non-crystalline InGaZnO4, Zn atom (bonded to 5 O; 3.95 Å from the defect) at an O vacancy holding one H (charge -1; as H on metal; the missing O was bonded to 1 In, 1 Ga and 2 Zn; nearest metals Ga at 1.7 Å, Zn at 2.0 Å, Zn at 2.4 Å, In at 3.1 Å and Ga at 3.2 Å) by r²SCAN (remark: not checked against measurements; a learned potential made the glass; it may ionize in a larger cell; metals trap two of the electrons, and in HSE06 such forms are almost never as stable as charge +1; without the cell's charged background, about 0.2 eV higher per unit of positive charge; with the core hole its sign may differ) -> Zn 1s BE shift (initial state only) vs. mean Zn BE of the defect-free film -0.76 eV, initial-state ΔBE(Zn 1s) vs. the same atom without the defect -0.32 eV
amorphous SiO2 with 4.1 OH per nm², bis(cyclopentadienyl)dimethylhafnium adsorbed on a full inhibitor layer of trimethoxy(propyl)silane (bound by Si(nPr)(OMe)3 + H* → SiC5H13O2* + CH4O; 2.8 per nm²), less one molecule per cell,, 1.45 nm² cell, gas at 10 Pa by transition-state theory on r2SCAN+rVV10 (remark: not checked against measurements; one patch of a glass that a learned potential made; the slab has a lower form; with estimated vibrations) -> log10(θ) at adsorption-desorption equilibrium for the intact molecule, 250 °C, reactions ignored -7.4
CHCHO adsorbed on the Ru(0001) surface by optB88-vdW//rev-vdW-DF2 (remark: the same calculation in rev-vdW-DF2 missed its lab check) -> E_form (ref. CH4(g), H2O(g), H2(g)) 1.74 eV